Simulation summary

formula; symmetry; method; result
SrLa2Rh2; C2/m; r²SCAN; "imaginary part of the interband dielectric function at 0.5 eV 29; imaginary part of the interband dielectric function at 0.75 eV 27; imaginary part of the interband dielectric function at 1 eV 26; imaginary part of the interband dielectric function at 1.25 eV 23; imaginary part of the interband dielectric function at 1.5 eV 18; imaginary part of the interband dielectric function at 2 eV 14"
gallium(III) selenite (Ga2(SeO3)3); P63/m; r²SCAN; effective mass of electrons 0.63 m_e
Ca12Bi4N3S; Im-3m; r2SCAN+rVV10; "shear modulus G 41.9 GPa; elastic modulus 99.9 GPa; Poisson ratio 0.19; crystal density 4.70 g/cm^3; K 54.2 GPa; universal elastic anisotropy (AU) 0.01"
BaAu6Al; R-3m; r²SCAN; N(EF) 0.22 per eV per atom
Hf2ON2; P1; r²SCAN; "effective electron mass at 16° to the [101] direction 0.67 m_e; effective electron mass at 8° to the [1−1−1] direction 0.69 m_e; effective electron mass at 19° to the [110] direction 0.72 m_e"
Y3HfCo8; R3m; r²SCAN; "zz component of the Hf electric-field-gradient tensor in its principal axis system 1.80 ×10²¹ V/m²; ηQ(Hf) 0.00; size of the Hf NMR quadrupolar coupling CQ 146 MHz; highest pure quadrupole resonance frequency of hafnium 31.4 MHz"
C13H12O3; P21; r2SCAN+rVV10; "effective electron mass at 9° to the [101] direction 5.6 m_e; b-axis electron effective mass 7.7 m_e; effective electron mass at 3° to the [10−1] direction 30 m_e"
VCoRuRh; Pmmm; r²SCAN; "unscreened Drude plasma energy 4.84 eV; minimum unscreened plasma energy over polarizations 3.77 eV; lowest bulk plasmon energy 9.64 eV; LSPR quality factor −ε′/ε″ (λ = 633 nm) 0.21; absorptance averaged over the solar spectrum in the opaque limit 29 %; fraction of daylight transmitted by a 10-nm-thick film 7 %"
Mo2IrB2; Immm; r²SCAN; "Mo 4d partial density of states at the Fermi level per eV per Mo atom 0.74; Ir 5d partial density of states at the Fermi level per eV per Ir atom 0.53; B 2p partial density of states at the Fermi level per eV per B atom 0.078"
6H-BaCrO3; -; r2SCAN+U; N(EF) 0.20 per eV per atom
VMnGe; Pnma; r²SCAN; "average Bader charge of V 0.95 e; average Bader charge of Mn 0.28 e; average Bader charge of Ge -1.23 e"
Ba6RhS2I3; C2/m; r2SCAN+rVV10; atomic volume 38 Å^3/atom
Ca2Sn2As3; C2/m; r2SCAN+rVV10; "Sn 5s orbital occupancy per atom 1.4; mean energy of the filled tin 5s states measured from the Fermi level -7.80 eV; Sn 5p orbital occupancy per atom 2.4; As 4s orbital occupancy per atom 1.7; mean energy of the filled arsenic 4s states measured from the Fermi level -10.81 eV; As 4p orbital occupancy per atom 4.2"
C6H6O6U; Pnnm; r2SCAN+rVV10; "DOS effective mass md* of the conduction band 32 m_e; effective density of states at the conduction band edge at room temperature 4.5e+21 cm⁻³; energy separation to the next conduction band 0.00 eV; mh* 4.5 m_e; density-of-states mass md* for holes 11 m_e; effective DOS Nv (T = 300 K) 8.6e+20 cm⁻³"
Mg2Pd3Ga2; C2/m; r²SCAN; "average Bader volume per Mg atom 5.7 Å3; average Bader volume per Pd atom 21.9 Å3; average Bader volume per Ga atom 16.5 Å3"
Pd2CuIn; I4/mmm; r²SCAN; "In 5p orbital occupancy per atom 2.2; mean energy of the filled indium 5p states measured from the Fermi level -3.78 eV"